Computed values

DFT-HSE06 predicts that Sn4Sb3AsS2Te8 in Cm has a calculated Eg of 0.31 eV.
DFT-PBEsol gives the (110) facet of AlCa2Sr in P4/mmm (8.0 Å film) a calculated Eg of 0.00 eV.
evGW@r2SCAN gives rock-salt LaN a calculated Eg of 0.42 eV.
DFT-HSE06 predicts that the (100) facet of Co5Fe2Ge in Pbam (4.9 Å film) has a calculated Eg of 0.00 eV.
DFT (LDA) predicts that the (010) facet of Ga2HgSe2 in C2/m (7.5 Å film) has a calculated Eg of 0.69 eV.
DFT-PBEsol gives Bi3NaO4Br2 in Amm2 a calculated Eg of 2.19 eV.
DFT-HSE06 predicts that GeC in P-6m2 has a calculated Eg of 1.23 eV.
DFT (LDA) gives the (001) facet of CuNi4Se8 in F-43m (9.9 Å film) a calculated Eg of 0.00 eV.
DFT-PBEsol gives the (11-20) surface of Au3Ag in P-6m2 (4.3 Å film) a calculated Eg of 0.00 eV.
DFT-HSE06 predicts that the (101) facet of Zn5Zr4Ca in P4/mmm (13.2 Å film) has a calculated Eg of 0.00 eV.
TM predicts that the (010) facet of Sc3PTe in P21/m (5.8 Å film) has a calculated Eg of 0.00 eV.
DFT-HSE06 gives a (10-10) film of Al3NiTi2 (about 9 Å thick (on the ordered crystal's own axes)) a calculated Eg of 0.00 eV.